Simulation summary

| compound | symmetry | system | functional | remark | Seebeck coefficient at 900 K and a carrier concentration of 1e+18 cm⁻³ [μV/K] | Seebeck coefficient at 900 K and a carrier concentration of 1e+19 cm⁻³ [μV/K] | Seebeck coefficient at 900 K and a carrier concentration of 1e+20 cm⁻³ [μV/K] | Seebeck coefficient at 900 K and a carrier concentration of 1e+21 cm⁻³ [μV/K] |
|---|---|---|---|---|---|---|---|---|
| YbI2 | P-3m1 | conduction electrons | HSE06 with spin–orbit coupling | - | -706 | -508 | -313 | -135 |
| SnHgCu2Te2S2 | C2 | hole carriers | r2SCAN with spin–orbit coupling | The undoped crystal's own electrons and holes change the coefficient by 10 μV/K or more up to 10¹⁹ per cm³ at 300 K, up to 10²⁰ at 600 K and up to 10²⁰ at 900 K, and the second set's often at heavier doping and lower temperature too. Those values, of which some even have their sign reversed, hang on the gap, and on giving electrons and holes the same relaxation time. r2SCAN usually makes a gap too narrow. HSE06 gives these bands a gap of 0.51 eV | -85 | -59 | 168 | 146 |
| Pb2ZrTiO6 | R3m | electrons | HSE06 with spin–orbit coupling | - | -706 | -508 | -317 | -162 |
| In2Se5 | Cc | hole carriers | HSE06 with spin–orbit coupling | - | 726 | 528 | 330 | 136 |